Calculated properties

r2SCAN+rVV10//rev-vdW-DF2 run on the reaction Rh(CH2CHCH2)3* → Rh(CH2CHCH2)2(CH2CHCH)* + H* on Rh(111) precovered with 5.7 NH per nm², 1.57 nm² cell (remark: the same calculation in rev-vdW-DF2 missed its lab check on clean surfaces' barriers; the barrier may be too low, as DFT didn't follow the whole path; any barrier to entering the layer is left out; DFT didn't follow the whole path; the slab's lower magnetic state isn't used) finished: energy of the transition state relative to the gas-phase reactant = -0.21 eV
rev-vdW-DF2 run on reaction Ru(PhEt)(chd)* → Ru(cyclo[C(CHCH3)CHCHCHCHCH])(chd)* + H* on Ru(0001) precovered with 7.5 NH per nm², 1.59 nm² cell, PhEt: ethylbenzene, chd: 1,3-cyclohexadiene (remark: this method missed its lab check on clean surfaces' barriers; any barrier to entering the layer is left out) finished: energy of the transition state relative to the gas-phase reactant = -0.45 eV
RPBE//rev-vdW-DF2 run on bond-breaking step HCOOH* → HCOO* + H* on fluorine-precovered molybdenum (110), 7.1 F nm⁻², cell cross-section 1.12 nm^2 (remark: the layer rearranges into a higher form than its reference, and a lower one may exist; any barrier to entering the layer is left out; further bonds break past the saddle) finished: energy of the transition state relative to the gas-phase reactant = 0.79 eV